First-principles data

Within HSE06 on r2SCAN geometries, an O atom (neighbours Ga at 1.85 Å (which has 4 O), Zn at 1.94 Å (4 O), Zn at 1.99 Å (4 O); 2.36 Å from the defect) at an O vacancy (charge +2; the missing O was bonded to 1 Ga and 2 Zn; nearest metals Zn at 2.0 Å, Zn at 2.7 Å, Ga at 2.7 Å, Zn at 2.8 Å and Zn at 3.0 Å) in amorphous Ga-Zn oxide (Ga:Zn = 1:5) (remark: such values missed their lab check; a learned potential made the glass; includes a lasting rearrangement of the glass) is found to have a quadrupole coupling C_Q of ¹⁷O of 5.62 MHz and a field-gradient asymmetry η of 0.47. Within r²SCAN, a Zn atom (with a share of the trapped electrons; neighbours O at 1.94, 1.96 and 2.09 Å; nearest metal Ga at 2.43 Å; 4.21 Å from the defect) at interstitial H (charge -1; as a hydroxyl; nearest metals Ga at 2.5 Å, Zn at 2.5 Å, In at 3.0 Å, In at 3.0 Å and Ga at 3.0 Å) in amorphous In-Ga-Zn-O (In:Ga:Zn = 1:3:6) (remark: a learned potential made the glass; it may ionize in a larger cell; metals trap two of the electrons, and in HSE06 such forms are almost never as stable as charge +1) is found to have a gain of s electrons in the atom's sphere (relative to the same atom without the defect) of 0.06. Within HSE06 on r2SCAN geometries, an O atom (bonded to 4 In; 3.14 Å from the defect) at interstitial H (charge +1; as a hydroxyl; nearest metals In at 2.6 Å, In at 2.7 Å, In at 2.8 Å, In at 2.9 Å and In at 2.9 Å) in amorphous In2O3 (remark: such values missed their lab check; a learned potential made the glass) is found to have a quadrupole coupling C_Q of ¹⁷O of 1.29 MHz. The band of the Si-O stretch of OH bonded to Si (mixed with the bend of OH bonded to Si; motion of the slab's own bonds; the lower in wavenumber of 2 such; 2 modes per cell) at the reacting site after the step O-H* + MoOCl4 → O-MoOCl3* + HCl on α-cristobalite SiO2(101) with 4.9 single silanols per nm² (1.6 nm² cell) was studied in GGA-PBEsol (remark: the product may have lower forms), where its mean length of the stretching bonds equals 1.642 Å.